Compound, System, Method, Remark, Result
amorphous Ga-Zn oxide (Ga:Zn = 1:1), "O atom (bonded to 2 Ga and 1 Zn; 2.37 Å from the defect) at an O vacancy (charge +2; the missing O was bonded to 2 Ga and 1 Zn; nearest metals Ga at 1.8 Å, Zn at 2.5 Å, Ga at 2.6 Å, Ga at 2.7 Å and Ga at 3.4 Å)", HSE06 on r2SCAN geometries, such values missed their lab check; a learned potential made the glass; includes a lasting rearrangement of the glass, NQCC C_Q for ¹⁷O 5.20 MHz
amorphous oxide with a metal composition of In:Ga:Zn = 3:1:1, "O atom (bonded to 1 In, 1 Ga and 1 Zn at 1.81 to 2.11 Å), pristine structure from quench run 6", LAK on r2SCAN geometries, such values missed their lab check; a learned potential made the glass, NQCC C_Q for ¹⁷O 5.37 MHz
amorphous oxide with a metal composition of In:Ga:Zn = 1:3:2, "O atom (bonded to 2 Ga and 1 Zn; 3.92 Å from the defect) at interstitial H (charge -1; as H on metal; nearest metals Zn at 1.7 Å, Zn at 1.7 Å, Ga at 2.6 Å, Ga at 3.0 Å and Zn at 3.6 Å)", r2SCAN, such values missed their lab check; a learned potential made the glass; usually not the lowest form at this charge, NQCC C_Q for ¹⁷O 5.48 MHz; EFG asymmetry parameter η 0.74
amorphous indium-zinc oxide (5:1 In:Zn), "O atom (bonded to 1 In and 2 Zn at 1.87 to 2.03 Å), pristine structure from quench run 6", LAK on r2SCAN geometries, such values missed their lab check; a learned potential made the glass, NQCC C_Q for ¹⁷O 3.85 MHz
amorphous indium-gallium oxide (1:5 In:Ga), "O atom (bonded to 3 Ga; 3.16 Å from the defect) (the higher in coupling of 2 such) at interstitial H (charge -1; as a hydroxyl; nearest metals Ga at 2.3 Å, Ga at 2.8 Å, Ga at 2.8 Å, Ga at 2.8 Å and Ga at 3.2 Å)", LAK on r2SCAN geometries, "such values missed their lab check; a learned potential made the glass; the structure isn't a minimum in HSE06; metals trap two of the electrons, and in HSE06 such forms are almost never as stable as charge +1", NQCC C_Q for ¹⁷O 5.03 MHz
amorphous In-Ga-Zn oxide (In:Ga:Zn = 1:1:4), "O atom (bonded to 1 Ga and 2 Zn; 2.98 Å from the defect) at an O vacancy (charge 0; the missing O was bonded to 2 Ga and 2 Zn; nearest metals Ga at 1.5 Å, Ga at 1.6 Å, Zn at 2.5 Å, Zn at 2.8 Å and Zn at 3.3 Å)", LAK on r2SCAN geometries, "such values missed their lab check; a learned potential made the glass; includes a lasting rearrangement of the glass; the sign means little, as η is near 1", NQCC C_Q for ¹⁷O 3.93 MHz
amorphous oxide with a metal composition of In:Ga:Zn = 5:1:3, "O atom (bonded to 1 In, 1 Ga and 2 Zn; 3.27 Å from the defect) at interstitial H (charge -1; as a hydroxyl; nearest metals Zn at 2.3 Å, In at 2.6 Å, Ga at 2.8 Å, In at 2.9 Å and Zn at 3.0 Å)", r2SCAN, "such values missed their lab check; a learned potential made the glass; it may ionize in a larger cell; metals trap two of the electrons, and in HSE06 such forms are almost never as stable as charge +1", NQCC C_Q for ¹⁷O 3.49 MHz; EFG asymmetry parameter η 0.39
amorphous indium-gallium oxide (1:1 In:Ga), "O atom (bonded to 2 In and 1 Ga; 3.41 Å from the defect) at interstitial H (charge -1; as a hydroxyl; nearest metals Ga at 2.3 Å, Ga at 2.6 Å, In at 2.6 Å, Ga at 2.7 Å and In at 2.7 Å)", HSE06 on r2SCAN geometries, "such values missed their lab check; a learned potential made the glass; metals trap two of the electrons, and in HSE06 such forms are almost never as stable as charge +1; includes a lasting rearrangement of the glass", NQCC C_Q for ¹⁷O 3.09 MHz
amorphous indium-zinc oxide (2:1 In:Zn), "O atom (bonded to 3 In and 1 Zn at 1.94 to 2.33 Å), pristine structure from quench run 3", LAK on r2SCAN geometries, "such values missed their lab check; a learned potential made the glass; the sign means little, as η is near 1", NQCC C_Q for ¹⁷O -1.99 MHz
amorphous In-Ga oxide (In:Ga = 1:2), "O atom (bonded to 2 In and 2 Ga; 3.36 Å from the defect) at interstitial H (charge +1; as a hydroxyl; nearest metals Ga at 2.4 Å, In at 2.6 Å, In at 2.7 Å, In at 2.9 Å and Ga at 3.1 Å)", HSE06 on r2SCAN geometries, such values missed their lab check; a learned potential made the glass, NQCC C_Q for ¹⁷O 5.12 MHz
amorphous In-Ga-Zn oxide (In:Ga:Zn = 3:1:2), "O atom (bonded to 3 In and 1 Zn; 3.37 Å from the defect) at an O vacancy holding one H (charge -1; as H on metal; the missing O was bonded to 1 In and 2 Zn; nearest metals Zn at 1.8 Å, In at 1.9 Å, Zn at 1.9 Å, In at 3.1 Å and Ga at 3.5 Å)", LAK on r2SCAN geometries, "such values missed their lab check; a learned potential made the glass; it may ionize in a larger cell; metals trap two of the electrons, and in HSE06 such forms are almost never as stable as charge +1", NQCC C_Q for ¹⁷O 1.72 MHz
amorphous Ga-Zn oxide (Ga:Zn = 2:1), "O atom (bonded to 3 Ga; 3.32 Å from the defect) at an O vacancy holding one H (charge +1; as H on metal; the missing O was bonded to 2 Ga and 2 Zn; nearest metals Ga at 2.2 Å, Zn at 2.4 Å, Ga at 2.4 Å, Zn at 2.6 Å and Ga at 3.5 Å)", HSE06 on r2SCAN geometries, such values missed their lab check; a learned potential made the glass, NQCC C_Q for ¹⁷O 5.70 MHz